Calculated properties

- V_Al–3H complex near the interface of a-Al2O3 on a-InGaZnO4, 1.8 angstroms inside the Al2O3 (amorphous) from interface 1: DFT (r2SCAN) (remark: one site in one model; includes a wider rearrangement of the stack; not checked against measurements) BE (positive if bound) vs. 3 separate interstitial H 5.2 Å into a-Al2O3, E_F at the a-InGaZnO4 gap centre 3.28 eV, E_B (bound if positive) relative to 3 separate interstitial H atoms at 5.2 Å in a-Al2O3, for E_F = E_CBM(a-InGaZnO4) 3.28 eV
- H/Al(111) at a coverage of 3.6 atoms/nm², recoil ejection of AlH from the surface, one run with AlH recoiling as a unit at an initial 3.645 eV along the outward normal, bound to the surface by 6 Al–Al bonds, its Al starting 1.61 Å below the uppermost atom, 0.83 nm² supercell at 0 K: r2SCAN molecular dynamics maximum slab-atom displacement d_max as the AlH clears the surface 0.36 Å
- bilayer of SnSSe (Se-Sn-S from the bottom) on GaSe sliding from AbbA BaC to AbbA CbA stacking, site order bottom to top, uppercase = anion, coherently strained layers: rev-vdW-DF2 (remark: not checked against measurements) lattice constant a 3.771 Å, shift in the vacuum electrostatic potential step, Δ(V_above − V_below) 25.5 mV, magnitude of ΔP_2D/2 on switching (out-of-plane dipole per unit area) 0.113 pC/m
- reaction Ti(CH3CH(CH3)O)2N* → Ti(CH3CH(CH3)O)N* + CH3CH(CH3)O* on N/Ti-terminated TiN(100): r2SCAN+rVV10//rev-vdW-DF2 (remark: this method puts whole depositions too far uphill) reaction energy at infinite separation of the adsorbed species 1.43 eV
- a-InZnO (In:Zn = 1:5), In atom (bonded to 6 O at 2.13 to 2.29 Å), pristine, quenched model 5: HSE06 on r2SCAN geometries (remark: such values missed their lab check, which had only other elements; a learned potential made the glass) ¹¹⁵In NQCC (C_Q) 174 MHz
- amorphous In-Ga-Zn oxide (In:Ga:Zn = 1:3:2), Zn atom (bonded to 5 O; 3.46 Å from the defect) at an O vacancy (charge 0; the missing O was bonded to 2 Ga and 1 Zn; nearest metals Ga at 1.5 Å, Ga at 1.5 Å, Zn at 2.0 Å, Ga at 2.9 Å and Zn at 3.5 Å): LAK on r2SCAN geometries (remark: such values missed their lab check; a learned potential made the glass; the sign means little, as η is near 1) zinc-67 quadrupolar coupling C_Q -17.4 MHz
- chlorinated α-Al2O3(0001) surface with 5.1 nm⁻² terminal Cl and 5.1 nm⁻² bridging OH, C atom (in C4H10AlO; bonded to H, O and 2 C) of the adsorbed product of the step O-H* + AlMe2(OiPr) → O-AlMe(OiPr)* + CH4, coverage = 0.73/nm2: PBEsol ΔSCF on r2SCAN+rVV10 geometries (remark: its lab check passed, but had no case like this; the product may have lower forms) C 1s binding energy (referenced to the vacuum level of the adsorbate-free surface, calibrated to one measured line) 292.86 eV
- H loss from cyclo[CH(CH3)CH2CH2CH2CH2]* to the surface, giving cyclo[C(CH3)CH2CH2CH2CH2]* + H*, on Rh(100): rev-vdW-DF2 (remark: not checked against measurements) reaction energy at infinite separation of the adsorbed species -0.03 eV
- bond scission in SiClCH2CHCH2* to give CH2CHCH2* and SiCl* on NiSi(010) with a mixed Ni–Si termination (axis convention b < a < c): harmonic transition-state theory on optB88-vdW//rev-vdW-DF2 (remark: the same calculation in rev-vdW-DF2 missed its lab check on barriers) log10(k_f/s⁻¹) at 200 °C 2.0, log10(k_f/s⁻¹) at 300 °C 4.0, log10(k_f/s⁻¹) at 400 °C 5.4, base-10 logarithm of the per-site reverse rate constant in s⁻¹ at 300 °C and unit coverages 3.8
- HfZrO4 (HZO) (#4), point defect Ce_Hf, chemically ordered alloy: hybrid DFT (HSE06) (remark: not checked against measurements) zero-phonon line (ZPL) for hole capture at q = -1 3.47 eV, Franck–Condon relaxation energy on hole trapping by the -1 charge state 0.99 eV, average vibrational quantum for hole capture by a center of charge -1 75 meV, lower limit on the Huang–Rhys factor for hole capture by a center of charge -1 13.3, crossing-point barrier for nonradiative multiphonon hole capture by the center in charge state -1 1.55 eV, emission peak energy for radiative hole capture in charge state -1 2.48 eV
- AlN (0001) face with adsorbed fluorine (F/top-layer Al atomic ratio = 0.75), surface Al atom (bonded to F and 3 N; 1.7 Å below the adsorbate-free surface's top heavy atom; one of 2 alike) beside reacted GaMe3 (split into C2H6Ga (on Al and F) and CH3 (on Al)), coverage = 1.00/nm2: r2SCAN+rVV10 (remark: the slab has an unscreened polarization field; other products may be lower) bond length d(Al-F) 1.65 Å, smallest bond length d(Al–N) 1.90 Å, largest bond length d(Al–N) 1.92 Å
- amorphous SiO2 with one OH group to six Si (modelled as Si36O75H6), reaction Si-OH + CH3OH → Si-OCH3 + H2O of one molecule with one Si-OH bond, at one 1.61 Å bond picked for a low transition state, with the attacked Si bonded to 4 O, and the leaving O to 1 H and 1 Si at an angle of 120° to the bond, with the molecule beside it, before it reacts: r2SCAN+rVV10 (remark: the glass is a bond-switching model) Bader atomic charge Q of the attacked silicon centre 3.26 e, Bader charge on the leaving O atom -1.51 e, net atomic charge of the molecule's O from Bader analysis -1.19 e, Bader charge q(H) of the transferred atom 0.63 e